First-principles data

We ran TASK on vacant O site near the boundary between non-crystalline La2O3 and non-crystalline SiO2 (at a depth of 4.0 Å in amorphous La2O3 from interface 2, 4-fold coordinated by La) (remark: one site in one model; not converged with the cell's size; the same calculation in HSE06 missed its lab check) and found that its effective correlation energy U (charge 0) is -0.12 eV and its effective correlation energy U (charge -1) is 0.52 eV.
When a Si atom (bonded to 4 Si at 2.33 to 2.36 Å; 2.6 Å from the defect's centre; 7.9 Å into the Si from the other interface) at interstitial H (charge -1; 8.5 Å into the Si from the interface) in a stack of SiO2 on (111) silicon is calculated with DFT-HSE06 (remark: one small model of the interface), the intrinsic-atomic-orbital (IAO) charge of Si (ground state) is -0.01 e.
When the band of the O-H stretch of hydrogen-bonded OH bonded to Si (one mode per cell) at the reacting site before the step Hf-O-H* + Hf(NMe2)4 → Hf-O-Hf(NMe2)3* + HNMe2 (earlier: HfCl4 binds at O-H and loses Cl as HCl, then H2O replaces the grafted group's Cl with OH, releasing HCl (three times)) on α-cristobalite SiO2(101) with 4.9 single silanols per nm² (1.6 nm² cell) is calculated with DFT-PBEsol (remark: such values missed their lab check in r2SCAN+rVV10), the harmonic wavenumber is 3110 cm-1.
We ran HSE06 on r2SCAN geometries on a Zn atom (bonded to 4 O and 1 H; to 4 O without the defect; 2.11 Å from the defect) at interstitial H (charge -1; as H on metal; nearest metals Ga at 1.5 Å, Zn at 2.1 Å, Ga at 2.7 Å, Zn at 2.9 Å and Ga at 3.1 Å) in amorphous Ga-Zn-O with Ga:Zn = 1:1 (remark: such values missed their lab check; a learned potential made the glass; usually not the lowest form at this charge; includes a lasting rearrangement of the glass) and found that its quadrupole coupling C_Q of ⁶⁷Zn is -24.6 MHz.